DFT results

Y2Ir (Pnma) by r2SCAN => real part of the dielectric function at 633 nm 1.4, ε″(633 nm) 16
Ca4PdAl3 (Pmm2) by r2SCAN => real part of the dielectric function at 633 nm -7.7, ε″(633 nm) 12
MoIr5Ga4 (P4/mmm) by r2SCAN => real part of the dielectric function at 633 nm -1.0, ε″(633 nm) 19
VNi4Zn (C2/m) by r2SCAN => real part of the dielectric function at 633 nm -8.5, ε″(633 nm) 34